| Crystal | Symmetry | Case | Theory | Remark | Result |
|---|---|---|---|---|---|
| clean Si0.75Ge0.25(001)-2×1, strained to the lattice of Si (−1.0%) | - | reaction AsH3(g) → AsH2* + H* (dissociative adsorption) at the two atoms of one dimer (bare Si and bare Si), 2.36 nm² cell | RPBE//r²SCAN+rVV10 | r2SCAN+rVV10 missed its lab check on barriers; one random arrangement of the alloy | activation energy from the adsorbed state 0.58 eV; apparent barrier referenced to separated reactants 0.18 eV; E$_a$,rev 1.97 eV |
| gas-phase reaction BiMe3 + HF → BiMe2F + CH4 | - | - | PBE0-D3(BJ) | not checked against measurements; the barrier from the reactants' complex may be much higher | one-step activation enthalpy at 298 K relative to the separated reactants 90.6 kJ mol⁻¹; entropy of the transition state relative to the separated reactants at 298 K and 1 bar, single step -132 J/(mol K) |
| amorphous Si3N4 with 4.3 NH2 and 4.3 NH per nm² | - | reaction N-H* + Hf(NMe2)4 → N-Hf(NMe2)3* + HNMe2 (Hf(NMe2)4 = tetrakis(dimethylamido)hafnium) at a full inhibitor layer of 2,2,6,6-tetramethyl-3,5-heptanedione (enol) (bound by Hthd + NH2* → C11H19O2* + NH3; 1.7 per nm²), 1.16 nm² cell | HSE06-D3(BJ)//r²SCAN+rVV10 | not checked against measurements; from a constrained structure, not a true saddle; its edge-sharing tetrahedra may be unusually reactive; one patch of a glass that a learned potential made; the slab has a lower form | transition-state energy referenced to the reactants at infinite separation 5.55 eV; activation barrier from the adsorbed state 6.24 eV; change in transition-state energy on inhibition, inhibited minus uninhibited, most favourable site on each surface 6.48 eV |
| an isolated pair of neutral Ga and Ag atoms | - | lowest electronic state found, relative to the separate atoms | scalar-relativistic LDA | not checked against measurements | interaction energy at a separation of 0.3 Å 9045.8 eV; interaction energy at a separation of 0.35 Å 6044.2 eV; interaction energy at a separation of 0.4 Å 4214.7 eV; interaction energy at a separation of 0.45 Å 3041.5 eV; interaction energy at a separation of 0.5 Å 2171.3 eV; interaction energy at a separation of 0.6 Å 1148.4 eV |
| Ta(NH$_3$)F$_2$* → Ta(NH$_2$)F$_2$* + H* on the N-terminated ε-TaN(10$\bar{1}$1) surface | - | - | rev-vdW-DF2 | this method puts whole depositions too far uphill | energy change of the surface reaction, each species adsorbed on its own -1.41 eV |
| clean TiN(100) | - | bis(cyclopentadienyl)dihydridomolybdenum adsorbed on a full inhibitor layer of bis(dimethylamino)dimethylsilane (bound by SiMe2(NMe2)2 → SiC4H12N* + C2H6N*; 1.1 per nm²), less one molecule per cell,, 1.78 nm² cell | transition-state theory on optB88-vdW//r²SCAN+rVV10 | not checked against measurements; with estimated vibrations | Arrhenius desorption activation energy of the intact molecule at 250 °C 2.00 eV; common logarithm of k$_{des}$ in s⁻¹ for the molecularly adsorbed species leaving intact at 150 °C -5.9; common logarithm of k$_{des}$ in s⁻¹ for the molecularly adsorbed species leaving intact at 250 °C -1.4; common logarithm of k$_{des}$ in s⁻¹ for the molecularly adsorbed species leaving intact at 350 °C 1.7 |
| Si(111) with singly terminated top-layer atoms (5.2 per nm² carrying F instead of H, any others keeping H) | - | recoil ejection of F from the surface, kick along the outward normal to the F atom, which has 1 F-Si bond to the surface and is outermost, 1.15 nm² cell at 0 K | DFT (r2SCAN) | this method missed its lab check on differences between elements' cohesive energies | neutral F removal energy at frozen geometry 5.76 eV |
| aqueous [Ni(CH3S)(H2O)5]⁺ | - | octahedral, triplet, ligand bound by 1 thiol S; ligand, in any protonation state: methanethiolate | ωB97M-V/SMD//B3LYP-D4 with no outer waters | - | Wiberg bond order from Ni to the ligand's thiol S 0.40; lowest Ni–H2O bond order (Wiberg) 0.12; largest Ni–water Wiberg bond order 0.15 |
| gas-phase dissociation Rh(thd)(CO)⁺ → Rh(CO)⁺ + thd | - | thd: 2,2,6,6-tetramethyl-3,5-heptanedionato | ωB97M-V//ωB97X-D3(BJ) | not checked against measurements | ΔE$_{diss}$(0 K) 3.78 eV |
| (20$\bar{2}$1)[1$\bar{2}$10] STGB in hcp Re | - | - | PBEsol + spin-orbit coupling + Landauer transport | the same calculation in r2SCAN missed its lab check | specific resistance 1.10 fΩ m²; electron reflection coefficient R (mean) 51.3 %; Landauer conductance per unit cross-sectional area 0.4678 ×10¹⁵ S/m² |
| gas-phase reaction [LaCl3]2 → 2 LaCl3 | - | - | a collision-limit estimate on ωB97M-V//PBE0-D3(BJ) | not checked against measurements | log10 of an upper bound on the high-pressure rate constant in s⁻¹ at 200 °C -2.4; log10 of an upper bound on the high-pressure rate constant in s⁻¹ at 300 °C 1.4; log10 of an upper bound on the high-pressure rate constant in s⁻¹ at 400 °C 4.1 |
| Cu | Fm-3m | Mg-S pair (Mg on Cu's site and S on Cu's site), 108-site supercell, 3.48 Å apart, on lattice sites 3.57 Å apart, sharing 4 host neighbours | DFT (r2SCAN) | this method missed its lab check on indium's pairs in Cu and Ag | E$_b$ (positive if bound) -0.030 eV |
| fcc Ir(100) with 7.6 H atoms per nm², deposited at random and annealed | - | mean of 2 samples, 118 Å² surface cell | DFT (r2SCAN) | - | mean Ir-H bond length between added atoms and substrate 1.79 Å |
| asymmetric 70.5° tilt grain boundary about [110], (0 0 1)/(-2 2 1) in bcc Mo | - | - | LAK + Landauer transport | the same calculation in r2SCAN missed its lab check; a form of nearly equal energy has another resistance | specific resistance 0.915 fΩ m²; 1 − T̄ for electrons incident from the (0 0 1) grain (T̄ = mean transmission probability) 53.0 %; 1 − T̄ for electrons incident from the ($\bar{2}$ 2 1) grain (T̄ = mean transmission probability) 50.8 %; Landauer conductance per unit cross-sectional area 0.5674 ×10¹⁵ S/m² |
| amorphous indium zinc oxide with an atomic In:Zn ratio of 1:1 | - | O atom (bonded to 3 In and 1 Zn; 3.52 Å from the defect) at an O vacancy holding two H (charge +2; as one H on metal and a hydroxyl; the missing O was bonded to 4 In; nearest metals In at 2.0 Å, In at 2.1 Å, In at 2.4 Å, In at 2.6 Å and In at 3.5 Å) | LAK on r²SCAN geometries | such values missed their lab check; a learned potential made the glass | electric quadrupole coupling constant C_Q of the O-17 nucleus 2.47 MHz |
| excess P atom in non-crystalline TiN | - | relaxed from the largest voids, mean over sites | PBEsol on r²SCAN geometries | not checked against measurements; a learned potential made the glass | solution energy relative to bulk P -0.41 eV |